Simulation summary

r²SCAN+rVV10 gives Cl1 H3 I1 N1 Sn1 (P1) a V/N of 19.9 Å³ per atom.

HSE06 gives Nb2 O9 Ti2 (Pmmn) a calculated bandgap of 4.24 eV.

r²SCAN gives Co1 Mn3 (Immm) a bulk modulus K of 113 GPa.

r²SCAN predicts that Hg2 O5 Re1 (101) (P-1) has an E_surf of 0.22 J m-2.

r²SCAN predicts that hafnium indium carbide MAX phase (P6_3/mmc) has a magnetization M of 0.00 μB per atom.

G₀W₀@r²SCAN (with r²SCAN's spin-orbit coupling added) gives Sr3CaB8O16 (P-1) a calculated smallest direct gap from G0W0 with spin-orbit coupling of 8.77 eV and a lowest direct bandgap relative to the fundamental bandgap (one-shot GW with spin-orbit interaction) of 0.00 eV.

r²SCANh gives calcium tetraboride (CaB4) (Pnma) an enthalpy of formation of -0.38 eV per atom.

HSE06+D3 predicts that CdI2-type titanium(II) chloride (P-3m1) has a highest zone-centre vibrational wavenumber from HSE06, excluding the LO shift of 301 cm^-1, a HSE06-calculated ratio of the strongest infrared line's strength to the summed strength of all lines of 83 %, a maximum IR mode intensity calculated with HSE06 of 279 km/mol per formula unit, a HSE06 total integrated infrared absorption intensity per unit volume of 5.20 km/mol per Å³ and a ν (strongest IR line, HSE06) of 287 cm^-1.

r²SCAN, for the best-conducting or the mean polarisation gives Cu10 Si3 (P-43m) (remark: above a zero of ε1 at 0.62 eV that is too damped to count) a lowest plasmon excitation energy (polarization-averaged or polarized along the best-conducting direction) of 16.36 eV.

r²SCAN gives K4 Nb8 O24 Sn3 (R3m) a D_calc of 5.25 g/cm^3, a decomposition energy ΔEd (compound minus competing phases) of 75 meV/atom, an atomisation energy per atom of 5.95 eV per atom and a DOS at EF of 0.21 per eV per atom.

r²SCAN with the coupling to phonons predicts that Zr3ON3 (I-43m) (spin-orbit: if heavy) has a linear specific heat coefficient γel (r2SCAN, incl. any SOC correction) of 4.70 mJ/(mol K²).

r²SCAN with independent particles and HSE06's gap, at 589 nm predicts that Sr2LaNbN4 (P-421c) has a refractive-index anisotropy Δn at 589 nm (when below the direct energy gap) of 0.269 and a refractive index at 589 nm (for photon energies below the direct gap) of 2.73.

r²SCAN predicts that Be2HfO4 (C222) has a D_calc of 7.19 g/cm^3, a decomposition energy ΔEd (compound minus competing phases) of 300 meV/atom and an atomisation energy per atom of 6.65 eV per atom.

r²SCAN predicts that Ge1 Mg1 N4 Ti4 (P6_3/mmc) has a magnetization M of 0.00 μB per atom.

r²SCAN+rVV10 predicts that Hf3 Nd1 S6 (Cmcm) (remark: 4f moments left out) has a magnetization M of 0.00 μB per atom.

r²SCAN+rVV10 predicts that YAlS3 (Pnma) has an enthalpy of formation of -1.83 eV per atom.

r²SCAN+rVV10 gives Ba1 Pt1 Sb1 (P-6m2) a D_calc of 8.55 g/cm^3, a decomposition energy ΔEd (compound minus competing phases) of -53 meV/atom, an atomisation energy per atom of 4.76 eV per atom and a DOS at EF of 0.61 per eV per atom.

r²SCAN+rVV10 gives As4 Ca1 Gd2 Th1 (P2/c) (remark: the magnetic order is undecided) a highest magnetic moment on any atom of 7.03 μ_B, a volume magnetization μ0M of 0.00 T, a magnitude of the spin polarisation P at the Fermi energy of 0.00 % and an energy change from FM to the most stable non-FM ordering of -2.4 meV per magnetic atom.

at 1064 nm, r²SCAN carried to HSE06's gap by Miller's rule predicts that (PH4)Cl·3HF (P1) (wavelength: 1064) has a largest effective nonlinear optical coefficient d_eff under phase matching at 1064 nm of 1.76 pm/V, a squared phase-matched non-linear coefficient over refractive index cubed at 1064 nm of 0.98 pm²/V², a powder d_eff (λ = 1064 nm) of 1.29 pm/V and a largest nonlinear optical coefficient d at 1064 nm with all waves polarised in the same direction of 2.28 pm/V.

r²SCAN+rVV10 predicts that ordered Ga0.5Al0.5N (P3m1) has a bulk modulus K of 207 GPa.

r²SCAN gives F4 Gd4 La1 O8 Te2 Y3 (P4mm) a bulk modulus K of 102 GPa.

HSE06 predicts that Mg7 Mn3 O13 V3 (R3) has a calculated bandgap of 2.44 eV.

r²SCAN+rVV10 gives a (01-12) slab of rubidium lead trifluoride (RbPbF3) (R3c) an E_surf of 0.22 J m-2.

HSE06+D3 gives K8 Se4 Te2 Zn1 (I-4) a calculated bandgap of 0.87 eV.

r²SCAN gives Al5 Co1 Y1 (P4/mmm) (spin-orbit: if heavy) a lowest principal value of ρe-ph at 300 K from r2SCAN with any correction for spin-orbit interaction of 7.66 uOhm cm, a resistivity anisotropy ρ_max/ρ_min (r2SCAN, with any spin-orbit correction) of 3.29, a phonon-limited resistivity at 77 K from the Ziman formula (r2SCAN, including any spin-orbit correction) of 0.96 uOhm cm, a phonon-limited TCR at 300 K (r2SCAN, including any SOC correction) of 0.396 % per K, a r2SCAN Drude scattering time τ of electrons at 300 K, including any SOC correction of 24.5 fs and an unscreened free-carrier plasma energy (r2SCAN meta-GGA, any SOC correction included) of 4.47 eV.

r²SCAN+U+rVV10, with HSE06's ε∞ gives SrCu2O3 (Cmmm) an ω_max(Γ) with LO–TO splitting of 701 cm^-1 and a total hyperbolic bandwidth of 337 cm^-1.

r²SCAN gives N1 Ti3 Zn1 (Pm-3m) a √⟨v_F²⟩ of 2.90 10⁵ m/s, a plasma frequency along the a axis of 3.12 eV, an ωp (E ∥ b) of 3.12 eV and an unscreened plasma frequency along c of 3.12 eV.

r²SCAN+rVV10 gives ordered Cd0.5Zn0.5Sb2 (131) (F222) an E_surf of 0.50 J m-2.

HSE06 gives digallium trisulfide (Ga2S3) (R-3m) an n-type Fermi surface complexity factor Nv*K* from HSE06 of 3.4, a HSE06 electron effective mass along the lightest direction of 0.24 m₀, a maximum eigenvalue of the electron effective mass tensor at the HSE06 level of 0.31 m₀, an assured electron Fermi-surface complexity factor Nv*K* at the HSE06 level of 3.4, an assured HSE06 electron DOS effective mass of 0.59 m₀ and a smallest HSE06 direct gap between the first and second conduction bands near the band edge (up to 5 eV) of 3.02 eV.

r²SCAN+rVV10 predicts that As1 O6 Pb1 Si1 (P312) has a G of 84 GPa and a Young's modulus E of 216 GPa.

r²SCAN predicts that the (011) surface of BaGa2Si4 (Fddd) has an E_surf of 0.67 J m-2.

r²SCANh predicts that Ba1 Ga1 La1 O6 Ti1 (F-43m) has a high-frequency dielectric constant of 4.84, a frequency of the softest optical mode at the Brillouin-zone center of -141 cm^-1 and an ω_max(Γ) with LO–TO splitting of 794 cm^-1.